Calculated properties

Task: estimate the r2SCAN+rVV10 result for Hf0.5Zr0.5O2 (polar orthorhombic, No. 29) doped with Zn and W on 6.25% and 6.25% of the cation sites respectively (0 GPa, Hf14Zr14Zn2W2O64 quasirandom supercell, single configuration).
Answer: effective CN of Zn 5.4, mean bond length around Zn 2.115 angstrom, effective CN of Hf 6.6, mean bond length around Hf 2.125 angstrom, effective CN of Zr 6.6 and mean bond length around Zr 2.139 angstrom

Q: What does DFT (r2SCAN) give for substitutional vanadium on the aluminum site in rhombohedral lanthanum aluminum oxide (lowest-energy configuration for each charge state) (remark: rough, as the host's stress is far from linear; the supercell may bias an open shell's anisotropy; not checked against measurements)?
A: The lowest principal value of the force dipole tensor at defect charge q = 0 (positive when it dilates the crystal) is 6.0 eV, the middle principal value of the elastic dipole tensor Pij at q = 0 (positive = expands the crystal) is 7.6 eV and the elastic dipole tensor, max. principal value (q = 0, > 0 for expansion) is 9.5 eV.

Q: What does r2SCAN+rVV10 give for TMIn on the bare TaC(100) surface (molecular adsorption, coverage 0.78 nm⁻²) (remark: this method missed its lab check)?
A: The adsorption energy E_ads (negative = exothermic) is -1.60 eV.

Task: estimate the transition-state theory on PBEsol with r2SCAN+rVV10's prefactor result for a single Zr adatom at a close-packed step of Mo(110) (remark: the same calculation in r2SCAN+rVV10 missed its lab check on barriers).
Answer: interlayer mass-transport rate per path, hopping mechanism, downward, at 25 °C 4.3e-12 s⁻¹, interlayer mass-transport rate per path, hopping mechanism, downward, at 100 °C 2.6e-07 s⁻¹, interlayer mass-transport rate per path, hopping mechanism, downward, at 250 °C 0.076 s⁻¹ and interlayer mass-transport rate per path, hopping mechanism, downward, at 400 °C 81 s⁻¹

Q: What does hybrid DFT (HSE06) give for a complex of substitutional aluminum on the silicon site and substitutional carbon on the silicon site (Al_Si–C_Si) in β-silicon nitride (total spin moment of 1 μB in the 0 charge state and 0 μB in the -1 charge state, with a metastable structure in the 0 charge state)?
A: The generalized coordinate change ΔQ, charge states 0/-1 is 1.12 amu^½ Å and the maximum displacement of any atom between the q = 0 and q = -1 geometries is 0.11 angstrom.

Q: What does rev-vdW-DF2 give for the band of the wag of BH2 bonded to Ge and Si (one mode per cell) at the reacting site after the step BH3(g) + H* → BH2* + H2(g) (at a surface Ge atom next to Si) on H-capped (001) face of silicon with 2×1 periodicity (lateral cell size 2.4 nm²) (remark: not checked against measurements; the product may have lower forms)?
A: The per-cell infrared absorption intensity for light polarized normal to the surface is 1.9 km/mol.

Q: What does r2SCAN on r2SCAN+rVV10 geometries give for the reaction Si-O + H2 → Si-H + H-O of one molecule with one Si-O bond in ZrSiO4 (amorphous) (for cleavage of one typical Si–O bond of length 1.65 Å, Si center bound to 4 O, departing O bound to 1 Si and 2 Zr, angles at O of 98° and 139° to the bond) (remark: barely checked against measurements; a learned potential made the glass; probably about 0.2 eV too low, to judge by coupled cluster on molecules; the search is unsure in glasses with a metal; the attacked bond doesn't fully break)?
A: The TS energy (relative to the isolated molecule and bare glass) is 2.63 eV.

Task: estimate the HSE06 on r2SCAN+rVV10 geometries result for a free-standing (100) film of 6 cation layers cut from antipolar orthorhombic (Pbca) Hf0.5Zr0.5O2 (indexed on a 10.0 × 5.2 × 5.1 Å cell, Hf and Zr in alternate planes, with 2 NH3 taken up on each face per 27 Å² cell) (remark: not checked against measurements).
Answer: surface formation energy (mean of both faces, relative to the crystal and free NH3 at 0 K) 0.61 J/m^2, formation energy relative to monoclinic P21/c bulk and gas-phase NH3 at 0 K 223.3 meV per cation and ΔE_bulk of the parent phase relative to the m-phase (P21/c) 55.4 meV per cation

Task: estimate the HSE06 ΔSCF on r2SCAN+rVV10 geometries result for an F atom (bonded to Ge of the surface; 0.1 Å above the adsorbate-free surface's top heavy atom) of reacted ClF3 (split into ClF (on H) and 2 × F (on Ge)) on (2×1)-reconstructed Ge(100) surface with each dimer atom capped by one H (at a coverage of 0.78/nm²) (remark: other products may be lower).
Answer: F 1s binding energy (referenced to the vacuum level of the adsorbate-free surface, calibrated to one measured line) 688.57 eV

Q: What does a mean-field microkinetic model on optB88-vdW//rev-vdW-DF2 (worse than guessing on published processes) give for thermal ALD of iridium on Ir(111) with Ir(CH2CHCH2)(CO)3 as the precursor, followed by O2 and then H2 (doses: 10 Pa for 2 s then 100 Pa for 10 s then 100 Pa for 10 s, with 5 s purges) (remark: this model missed its lab check; the model has no sink for the precursor's carbon, so any that stays limits growth; unlimited, CVD-like growth from an endless supply of gas, with solid C favoured)?
A: The net Ir loading per cycle at T = 100 °C is 3.2 atoms/nm² and the net Ir loading per cycle at T = 300 °C is 24 atoms/nm².

Task: estimate the rev-vdW-DF2 result for an ordered monolayer of the alkyne C6H10 (C-H* + R-C≡CH → C-CH=CHR*, R = butyl) on diamond(111) fully terminated by H, one H per top-layer C atom (remark: not checked against measurements; a small difference, which magnifies errors).
Answer: incremental reaction energy per added molecule (3.65 → 4.56 nm⁻², negative if exothermic) -1.7 eV and incremental reaction energy per added molecule (4.56 → 5.21 nm⁻², negative if exothermic) -1.5 eV

Q: What does r2SCAN+rVV10 + harmonic transition-state theory on rescaled rev-vdW-DF2 geometries and vibrations give for outward N diffusion at the mixed Si/Ti-terminated (131) surface of C54-TiSi2 (a < b < c, areal density 1.4 N nm⁻², outward hop from the lowest-energy site no deeper than 2.15 Å to the lowest-energy on-surface site) (remark: not checked against measurements; almost no barrier, so only a formal rate)?
A: The common logarithm of the first-order rate constant (s⁻¹) at 200 °C is 13.0, the common logarithm of the first-order rate constant (s⁻¹) at 300 °C is 13.0 and the common logarithm of the first-order rate constant (s⁻¹) at 400 °C is 13.0.

Task: estimate the r2SCAN-D4/SMD//B3LYP-D4 with no outer waters result for the conversion of [Sn(H3SiO4)(OH)3(H2O)2] to [Sn(H3SiO4)2(OH)2(H2O)2] in water with uptake of H4SiO4 and release of H2O (ligand, in any protonation state: silicate) (remark: not checked against measurements, and ωB97M-V/SMD's mean absolute error on binding constants is 9.3 log units).
Answer: log K value for the reaction at 25 °C 3.1

Task: estimate the HSE06 on r2SCAN+rVV10 geometries result for an antiparallel CdCl2/HfSe2 heterobilayer with AbC BaC stacking (CdCl2 on top) (site order bottom to top, uppercase = anion, coherently strained layers) (remark: not checked against measurements).
Answer: calculated Eg 1.36 eV

Q: What does HSE06-D3(BJ)//r2SCAN+rVV10 give for the ligand transfer F* + BCl3 → Cl* + BFCl2, which hands Cl to the added Zn atom (originally bonded to 5 F) on ZnF2(110) with a single ZnF2 unit added (lateral cell area of 1.65 nm²) (remark: not checked against measurements)?
A: The adsorption energy of the reactant in the initial state, negative when bound is -1.54 eV, the reaction energy with products still adsorbed, relative to the separated reactants is -1.48 eV and the ΔEr between separated reactants and separated products, surface in its lowest-lying structure found is -1.07 eV.

Q: What does DFT (PBEsol) give for Ir solute atom at a CSL interface of Cu(111) and Ru(0001) (areal solute density 1/0.72 nm⁻², commensurate 13:12 surface cells, θ = 16.1°, ε(Ru) = -2.7%, -2.7%) (remark: the same calculation in r2SCAN missed its lab check; an idealized interface, with no sites tried inside the Ru; the conductor would break within itself first)?
A: The Rice-Wang ΔW_sep per solute, solute retained on the cleaved Ru surface (< 0 embrittling) is 1.56 eV.